Simulation summary

formula & system & theory & remark & lattice constant a [Å] & cell length b [Å] & unit-cell dimension c [Å] & V$_f$.u. [Å^3] & largest deviation of α, β or γ from 90° [°] \\
\hline
rutile-type TiO$_2$ with 2 V on the Ti sublattice and 2 N on the O sublattice per 8-formula-unit cell & space group P1, lowest-energy configuration sampled, fully relaxed at zero pressure, a ≤ b in the parent rutile frame & LDA & not checked against measurements & 4.559 & 4.568 & 2.904 & 30.24 & 0.3 \\